Calculated properties

We ran PBEsol on Ag1 In1 O1 in Cmme and found that its volume is 18.0 Å3/atom.
When B1 Ga1 Li2 O4 in C2/m is calculated with PBEsol, the theoretical bandgap is 3.47 eV.
When B2 Co1 Fe1 Ni2 in Fmm2 (+1.5% shear strain between [100] and [010]) is calculated with LDA, the theoretical bandgap is 0.00 eV.
Measurements on LiF (NaCl structure, Fm-3m) find a band gap of 13.6 eV. We ran GW (G₀W₀@PBE) on wurtzite lithium fluoride and found that its theoretical bandgap is 12.01 eV.
We ran PBE on lithium manganese dioxide in P-1 and found that its magnetization M is 0.00 μB/atom.
We ran RPBE on ZrW2HfSi4 in Pmm2 (at 4 GPa) and found that its D(E) averaged from about 0.2 eV below to about 0.2 eV above E_F is 0.378 states/eV per atom.
When a 2D sheet of Hf1 S4 Zr1 (+6% biaxial strain in its plane) is calculated with PBE (remark: doubtful), the harmonic average of the effective mass of holes over crystal directions is 1.107 mₑ.
When WMoSSe3 in Cm (+1.8% shear strain between [010] and [100]) is calculated with GW (G₀W₀@PBEsol) (remark: doubtful: the k-points may have missed a band edge, or a crossing of bands), the theoretical bandgap is 1.17 eV.